* Rb2PbZnF6 (Fm-3m), Cl substituting for F, 1 in 24: r2SCAN meta-GGA average distance from the dopant atom to the nearest neighboring atom 2.253 Å, change in cell volume per atom 2.928 %
* tetragonal intermetallic BaRhIrSn2 (P4/nmm, no. 129): OFR2 DOS within ~0.2 eV of EF 0.751 states/eV per atom
* fergusonite lutetium orthotantalate (C2/c, no. 15), Ru-for-Lu substitution, 1 in every 4 substituted: HSE06 hybrid DFT computed widest band gap in the vicinity of the Fermi level 2.463 eV, computed E_LUMO − E_HOMO 2.463 eV, total spin moment ms of the cell 1 Bohr magnetons, largest local magnetic moment (spin contribution) 0.745 Bohr magnetons
* tetragonal niobium silicide Nb3Si2 (P4/mbm, no. 127), Pb-for-Nb substitution (6-fold site), 1 in every 18 substituted: HSE06 hybrid DFT (remark: doubtful: it includes the strain energy of another functional's geometry) ΔE_sub 5.01 eV
* orthorhombic Y3GeC (Cmcm, no. 63), neutral Ge vacancy, cell size N_atoms = 30: r2SCAN meta-GGA average nearest-neighbor outward relaxation at the defect site 0.035 Å, maximum change in position of a host atom 0.193 Å
* rhombohedral intermetallic CoCuAl5 (11-20) surface (R3m, no. 160), film thickness 7.0 Å: EAM (force field) surface energy per unit area 1.26 J m-2
* monoclinic cobalt monosilicide (P2_1/c, no. 14): r2SCAN meta-GGA DOS within ~0.2 eV of EF 0.142 states/eV per atom
* tetragonal intermetallic SrPdAl3 (100) surface (I4mm, no. 107), film thickness 6.5 Å: HSEsol computed E_gap 0.00 eV
* InGaS2 (P63mc), sheet, 2 layers: PBEsol+D3(BJ) (remark: doubtful) ionization potential 6.36 eV
* hawleyite (cadmium monosulfide), Pt-for-Cd substitution, 1 in every 16 substituted: r2SCAN meta-GGA total spin moment ms of the cell 1.998 Bohr magnetons, largest local magnetic moment (spin contribution) 0.967 Bohr magnetons
* Sr3Ir4Ga4 (I-42m), Si substituting for Ga, 1 in 12: GGA-PBEsol DOS within ~0.4 eV of EF 0.548 states/eV per atom
* monoclinic tin tantalum vanadium sulfide SnTaVS6 (Cm, no. 8), sheet, number of layers: 1: MS-B86bl (remark: doubtful) vacuum work function 5.83 eV
* tetragonal zirconium tantalum carbide Zr4TaC4 (100) surface (I4/m, no. 87), film thickness 3.6 Å: HSE06 hybrid DFT DOS within ~0.2 eV of EF 0.576 states/eV per atom
* Sr3Zn11 (Immm): MACE-MPA-0 (machine-learned potential) incompressibility 43 GPa
* tetragonal intermetallic Y8InSn5 (I-4, no. 82), neutral Y antisite on the Sn site (site 2 of 2), 28-site supercell, all Δμ = 0 relative to the elemental phases: SevenNet-l3i5 (machine-learned potential) energy of formation 2.56 eV
* tetragonal intermetallic TaCu2Zn3 (110) surface (P4/mmm, no. 123), film thickness 4.0 Å: HSEsol+SOC vacuum work function 4.36 eV